Calculated properties

Formula, System, Functional, Remark, Result
bare Si(100) p(2×2) surface with tilted dimers, "surface Si atom (bonded to 3 Si, and to Si of the adsorbate; 0.4 Å below the adsorbate-free surface's top heavy atom) beside reacted SiI4 (split into I2Si (on Si) and 2 × I (on Si)), coverage 0.85 per nm²", HSE06 ΔSCF on r²SCAN+rVV10 geometries, "its lab check passed, but had no case like this; other products may be lower", binding energy Eb of the silicon 2p3/2 level with respect to the vacuum level of the surface without adsorbates (calibrated to one measured line) 104.16 eV; ΔBE(Si 2p3/2) vs. the substrate peak -0.13 eV
"dried amorphous SiO2 surface with strained, exposed Si and a free OH density of 1.4 nm⁻²", "surface Si atom (bonded to 3 O, and to O of the adsorbate; 1.1 Å below the adsorbate-free surface's top heavy atom) beside reacted CF3COOH (split into C2F3O2 (on Si) and H (on O)), coverage 0.69 per nm²", PBEsol ΔSCF on r²SCAN+rVV10 geometries, "its lab check passed, but had no case like this; one small patch, and a learned potential made the glass; the surface is metastable, as it has a lower form; other products may be lower", binding energy Eb of the silicon 2p3/2 level with respect to the vacuum level of the surface without adsorbates (calibrated to one measured line) 109.53 eV; ΔBE(Si 2p3/2) vs. the substrate peak 0.96 eV
bare C54-TiSi2(001), "surface Si atom (bonded to Ti, and to 2 O of the adsorbate; 0.7 Å above the adsorbate-free surface's top heavy atom) beside reacted RuO4 (split into O3Ru (on Si and Ti) and O (on Si and Ti)), coverage 0.64 per nm²", PBEsol ΔSCF on r²SCAN+rVV10 geometries, "its lab check passed, but had no case like this; the thin slab distorts; the surface is metastable, as it has a lower form; other products may be lower", "Si 2p3/2 binding energy (referenced to the Fermi level, calibrated to one measured line) 100.37 eV; ΔBE(Si 2p3/2) vs. the substrate peak 1.22 eV"
"bare CoSi2(111), ending in a Si-Co-Si trilayer", "surface Si atom (bonded to 3 Co and 3 Si, and to Cl of the adsorbate; level with the adsorbate-free surface's top heavy atom) beside reacted SiH3Cl (split into SiH3 (on Co and Si) and Cl (on Co and Si)), coverage 0.91 per nm²", PBEsol ΔSCF on r²SCAN+rVV10 geometries, "its lab check passed, but had no case like this; other products may be lower", "Si 2p3/2 binding energy (referenced to the Fermi level, calibrated to one measured line) 99.79 eV; ΔBE(Si 2p3/2) vs. the substrate peak 0.21 eV"
"NH2/NH-terminated a-Si3N4 (4.3 NH2 nm⁻², 4.3 NH nm⁻²)", "surface Si atom (bonded to 3 N, and to O of the adsorbate; 1.4 Å below the adsorbate-free surface's top heavy atom) beside reacted CF3COOH (split into C2F3O2 (on Si) and H (on N)), coverage 0.86 per nm²", HSE06 ΔSCF on r²SCAN+rVV10 geometries, "its lab check passed, but had no case like this; one small patch, and a learned potential made the glass; the surface is metastable, as it has a lower form; other products may be lower", binding energy Eb of the silicon 2p3/2 level with respect to the vacuum level of the surface without adsorbates (calibrated to one measured line) 106.41 eV; ΔBE(Si 2p3/2) vs. the substrate peak 1.14 eV
"clean NiSi(010) (Pnma setting, b the shortest axis)", "surface Si atom (bonded to H, 4 Ni and Si; 0.1 Å above the adsorbate-free surface's top heavy atom; one of 2 alike) beside reacted AsH3 (split into AsH (on Ni and Si) and 2 × H (on Si)), coverage 0.89 per nm²", r²SCAN ΔSCF on r²SCAN+rVV10 geometries, "its lab check passed, but had no case like this; the thin slab distorts; the surface is metastable, as it has a lower form; other products may be lower", "Si 2p3/2 binding energy (referenced to the Fermi level, calibrated to one measured line) 99.13 eV; ΔBE(Si 2p3/2) vs. the substrate peak -0.44 eV; initial-state contribution to the substrate-referenced silicon 2p3/2 binding-energy shift -0.55 eV; final-state contribution to the Si 2p3/2 core-level shift relative to the substrate peak 0.11 eV"